Q: What does DFT (LDA) give for TiSi3Ge4 (P-43m)?
A: The volume per atom is 22 A^3/atom.

Task: estimate the RPBE result for trigonal silicon(IV) selenide (P3121) (-1% biaxial strain in the (0001) plane).
Answer: calculated Eg^dir 1.876 eV

Task: estimate the rev-vdW-DF2 result for trigonal Pb2MgS2Se (P-3m1) (+3% biaxial strain in the (0001) plane, other dimensions held) (remark: doubtful; without LO-TO splitting).
Answer: highest-frequency Γ mode without LO–TO splitting 322 1/cm

Task: estimate the DFT-r2SCAN result for VReS3Te (P3m1).
Answer: near-Fermi-level density of states (DOS, window half-width ≈ 0.2 eV) 0.451 states/eV per atom, spin polarisation near the Fermi level -4.56 % and largest atomic spin magnetic moment 0.858 Bohr magnetons

Task: estimate the vdW-DF-cx result for orthorhombic magnesium zinc oxide (MgZn3O4) (Amm2) (-2.4% uniaxial strain along [010], other dimensions held).
Answer: strain-induced change in total energy 4.609 meV atom⁻¹ and longitudinal stress in uniaxial tension (+) or compression (−) -5.096 GPa

Task: estimate the DFT-PBEsol result for TiMoSi4 (Amm2) (-1.6% uniaxial strain along [100]).
Answer: length of lattice vector a 3.517 Å, b lattice parameter 3.478 Å, c lattice constant 13.57 Å, calculated density 5.125 g/cm³, average nearest-neighbor distance 2.478 Å and min. Si–1NN distance 2.404 Å

Q: What does HSEsol give for orthorhombic indium aluminum nitride (In2AlN3) (Immm)?
A: The calculated Eg^dir is 2.267 eV.

Q: What does DFT-r2SCAN give for orthorhombic manganese disulphide (Pnnm) (remark: not the ground state; doubtful: it includes the strain energy of another functional's geometry)?
A: The formation energy from the elements is -0.6 eV per atom.
In experiments on MnS2 (hauerite, Pa-3), the formation enthalpy is -223.8 kJ/mol (298 K).